RPBE run on a single Hf adatom on Ti(0001) (remark: the same calculation in r2SCAN+rVV10 missed its lab check on metal adatoms) finished: E_ads (vs. isolated atom, negative = bound) = -4.860 eV
r²SCAN+rVV10 run on a single N adatom on Rh(100) (remark: not checked against measurements; the program warned about an electronic state) finished: E_ads (vs. isolated atom, negative = bound) = -5.491 eV
r²SCAN+rVV10 run on Si adatom on W(100) (remark: not checked against measurements; the program warned about an electronic state; the slab's magnetism may be an artefact) finished: E_ads (vs. isolated atom, negative = bound) = -7.255 eV
r²SCAN+rVV10 run on a single Co adatom on two layers of pseudomorphic Ni on Cu(100) (remark: this method missed its lab check on metal adatoms; the added element's arrangement is assumed) finished: E_ads (vs. isolated atom, negative = bound) = -4.270 eV